Calculated properties

We ran r2SCAN, from the Fermi surface on Zr$_{5}$Sn$_{3}$S (space group P6$_{3}$/mcm, #193) and found that its average plasma frequency is 2.43 eV. When a (11$\bar{2}$0)-oriented surface of ZnAlSbTe (space group R3m, #160) is calculated with r2SCAN+rVV10, the E$_{vac}$ − E$_{VBM}$ is 5.2 eV. We ran r2SCAN+rVV10 on Zn2TeS (space group Cm) and found that its formation energy is -0.7 eV atom⁻¹. We ran r2SCAN+rVV10 on AgAl(AsO$_{4}$)F (space group Pnna, #52) and found that its net spin moment is 0.0 Bohr magnetons per atom. We ran r2SCAN meta-GGA on Ba$_{3}$Ga$_{2}$Ge$_{4}$ (space group P31m, #157) and found that its mean atomic volume is 28 A^3/atom. We ran r2SCAN+rVV10 on Ba$_{6}$Sr$_{2}$Pd (space group Fm$\bar{3}$m, #225) and found that its formation energy is -0.1 eV atom⁻¹. We ran r2SCAN meta-GGA on MgZnF$_{4}$ (space group Cmmm, #65) (temperature: 300) and found that its largest eigenvalue of κ$_{lat}$ (r2SCAN, phonon BTE, T = 300 K) is 14.37 W/mK, its average lattice thermal conductivity κ$_{L}$ at room temperature without isotope scattering (Boltzmann transport equation, r2SCAN) is 10.86 W/mK, its r2SCAN BTE 4ph share of heat-carrying phonon scattering at room temperature is 9.0 %, its phonon mean free path at which the normalized cumulative κ$_{L}$ reaches 0.5 (BTE with r2SCAN, T = 300 K) is 15.1 nm, its r2SCAN-BTE κ$_{l}$ ∥ a at room temperature is 8.85 W/mK and its b-axis κ$_{l}$ at room temperature obtained by solving the BTE with the r²SCAN functional is 8.95 W/mK. We ran PBEsol, from the optical spectrum on Mo$_{8}$O$_{15}$N (space group P1, #1) (wavelength: 555, thickness: 200) and found that its ω$_{p}$,intra is 2.62 eV. We ran a fit to the RPA's screening (on r2SCAN's bands) on Bi$_{2}$O$_{3}$ (space group Fd$\bar{3}$m, #227) and found that its inverse screening length is 1.27 Å⁻¹. We ran r2SCAN, with independent particles on Rh$_{13}$Ag$_{3}$In$_{14}$ (space group P$\bar{3}$m1, #164) and found that its extinction coefficient κ of the film at a wavelength of 193 nm is 1.91, its index of refraction of the film at 193 nm is 2.29 and its absorber thickness for OD = 3 at λ = 193 nm is 54 nm. We ran DFT (PBEsol) on Zr3Ti2Ir3 (space group P63/mcm) and found that its compression modulus is 183 GPa. When MgPdSn (space group R$\bar{3}$m, #166) is calculated with r2SCAN meta-GGA, the net spin moment is 0.0 Bohr magnetons per atom. When a (10$\bar{1}$)-oriented surface of TcOsGa$_{2}$AlGe (space group C2, #5) is calculated with r2SCAN meta-GGA, the surface energy is 1.9 J/m2. When Ba$_{2}$BiAlTe$_{2}$Se$_{3}$ (space group Pnma, #62) is calculated with r2SCAN meta-GGA, the compression modulus is 28 GPa. When ScGaTi$_{2}$TaSbO$_{12}$ (space group Cm, #8) is calculated with r2SCAN meta-GGA, the G is 105 GPa and the elastic modulus (E) is 269 GPa. In the lab, AlN (P63mc) shows a refractive index of 2.2. When wurtzite AlN (space group P6$_{3}$mc, #186) is calculated with r2SCAN, of the electrons alone, at long wavelengths, the birefringence is 0.047 and the refr. index is 2.050. When LaYTc$_{2}$O$_{10}$ (space group P$\bar{4}$m2, #115) is calculated with r2SCAN meta-GGA, the net spin moment is 0.0 Bohr magnetons per atom. We ran HSE06+D3 on SnSbSeSF (space group C2/m, #12) and found that its mean atomic volume is 22 A^3/atom. When YZnAsO (space group R-3m) is calculated with r2SCAN+rVV10, the mean atomic volume is 17 A^3/atom. We ran rev-vdW-DF2 on Hg$_{3}$S$_{2}$O$_{7}$ (space group C2/c, #15) (without spin polarization) and found that its formation energy is -1.0 eV atom⁻¹. We ran r2SCAN+rVV10 on LiBaN (space group P4/nmm) and found that its calculated bandgap energy is 0.4 eV. When GeTe$_{2}$ (space group Fdd2, #43) is calculated with r2SCAN meta-GGA, the D$_{calc}$ is 4.75 g/cm3, the energy relative to competing phases is 12 meV atom⁻¹ and the E$_{coh}$ per atom is 2.84 eV atom⁻¹. We ran HSE06 hybrid DFT on LaAl$_{3}$(BO$_{3}$)$_{4}$ (space group R32, #155) (temperature: 300, grain: 20) and found that its κ$_{L}$ along the highest-κ$_{L}$ direction (BTE, HSE06, 300 K) is 9.08 W/mK, its orientation-averaged phonon thermal conductivity at room temperature excluding phonon-isotope scattering (BTE with the HSE06 hybrid functional) is 8.69 W/mK, its Γ$_{4ph}$/Γ$_{total}$ of heat-carrying modes (300 K, BTE, HSE06) is 9.0 %, its phonon mean free path at 50% cumulative lattice thermal conductivity at room temperature (BTE, HSE06) is 20.6 nm, its κ$_{L}$ along a at room temperature (HSE06, BTE) is 9.08 W/mK and its lattice thermal conductivity along the b axis at room temperature from the Boltzmann transport equation with HSE06 is 9.08 W/mK. When HgGa$_{4}$P$_{4}$Se (space group R3m, #160) is calculated with r2SCAN meta-GGA, the c-axis lattice thermal conductivity at room temperature from the Boltzmann transport equation with r2SCAN is 1.32 W/mK.